First-principles data

When CaAl₂HfO₆ (Imm2, no. 44) (6 GPa) is calculated with DFT (PBEsol), the unit cell dimension a is 5.160 Å, the unit cell dimension b is 7.321 Å, the c-axis lattice parameter is 5.119 Å, the density is 6.329 g/cm^3, the ⟨dNN⟩ is 1.922 Å and the shortest bond length from Hf to its first coordination sphere is 2.056 Å. When Ca₅EuAg₃Si₅ (Cm, no. 8) is calculated with PBE+U, the formation energy is -0.46 eV per atom. When MnFePtNi (Pmm2, no. 25) ((001) plane strained biaxially by -1.5%) is calculated with DFT (PBE), the net spin moment is 0.00 μ_B/atom. We ran DFT (PBEsol) on TaNbS₅ (Pm, no. 6) (remark: doubtful: it includes the strain energy of another functional's geometry) and found that its formation energy is -0.65 eV per atom.